strontium magnesium gold germanide SrMgAuGe2 (I-4m2, tetragonal)
functional: DFT (r2SCAN)
mean Sr Bader volume: 19.1 Å3
mean Mg Bader volume: 6.6 Å3
mean Au Bader volume: 28.6 Å3
mean Ge Bader volume: 27.1 Å3

NaIn(SeO4)2 (C2/m)
functional: r2SCAN shifted to the HSE06 gap
E_onset (direct absorption, α = 1/μm): 5.40 eV
computed excess of the optical onset over the energy gap: 0.91 eV
E_onset (direct absorption, α = 10/μm): 6.06 eV
absorption coefficient at 589 nm from direct transitions: 0.00 per μm
ideal solar cell efficiency for a 0.5 μm thick absorber with direct absorption only: 0.0 %